First-principles data

crystal	symmetry	system	functional	remark	result
TaW3S4Se4	#156	-	SCAN	-	electronic density of states near the Fermi level (within about 0.4 eV) 0.175 states/eV per atom
TaNb3N4	#42	-	TPSS	-	electronic density of states near the Fermi level (within about 0.4 eV) 0.100 states/eV per atom
Fe2SnSi	#187	keeping the Fe2SnGe lattice	PBE	-	electronic density of states near the Fermi level (within about 0.4 eV) 0.785 states/eV per atom; degree of spin polarisation around E_F -45.30 %; maximum local spin moment 1.544 μB
rutile VO2	-	collinear AFM, moments changing sign from one (101) plane to the next	PBE	-	electronic density of states near the Fermi level (within about 0.4 eV) 0.788 states/eV per atom; maximum local spin moment 0.350 μB; relative energy vs. FM start 80.18 meV per V atom
HfWTi2O8	#21	-	PBEsol	-	electronic density of states near the Fermi level (within about 0.4 eV) 0.490 states/eV per atom; degree of spin polarisation around E_F 50.02 %; maximum local spin moment 0.524 μB
C14 TiMn2	-	-	PBE	-	electronic density of states near the Fermi level (within about 0.4 eV) 1.255 states/eV per atom; degree of spin polarisation around E_F 11.59 %; maximum local spin moment 0.750 μB
LaRu4Sb12	#204	-	PBE	doubtful	electronic density of states near the Fermi level (within about 0.4 eV) 0.309 states/eV per atom
HfV3Si8	#38	uniaxial strain ∥ [001]: +0.75%	PBEsol	-	electronic density of states near the Fermi level (within about 0.4 eV) 0.538 states/eV per atom; E_strain 0.218 meV/atom; uniaxial stress (tension positive) 0.894 GPa
MgTi4O8	R-3m	+1.6% biaxial strain in the (0001) plane	optB88-vdW	-	electronic density of states near the Fermi level (within about 0.4 eV) 0.339 states/eV per atom
Hf8C3N3	#12	-	LAK	-	electronic density of states near the Fermi level (within about 0.4 eV) 0.413 states/eV per atom
BaTaIr6Si4	P6/mmm	-	PBEsol	doubtful	electronic density of states near the Fermi level (within about 0.4 eV) 0.558 states/eV per atom
WHfIr2O8	#47	keeping the WRuIr2O8 lattice	PBE	-	electronic density of states near the Fermi level (within about 0.4 eV) 0.397 states/eV per atom
TiPt4Te6Se4	#156	+2.4% equibiaxial strain in (0001)	PBEsol	doubtful	electronic density of states near the Fermi level (within about 0.4 eV) 0.394 states/eV per atom
YLuRu6C4	#191	+2.25% equibiaxial strain in (0001)	PBE	-	electronic density of states near the Fermi level (within about 0.4 eV) 0.491 states/eV per atom; E_strain 17.44 meV/atom; half-trace of the in-plane stress tensor (compression negative) 9.769 GPa
MnFeCoPd	P4mm	-	RPBE	-	electronic density of states near the Fermi level (within about 0.4 eV) 1.023 states/eV per atom; maximum local spin moment 3.248 μB
HfZrN	#6	+0.75% equibiaxial strain in (001)	r2SCAN	-	electronic density of states near the Fermi level (within about 0.4 eV) 0.439 states/eV per atom; E_strain 0.623 meV/atom; half-trace of the in-plane stress tensor (compression negative) 2.616 GPa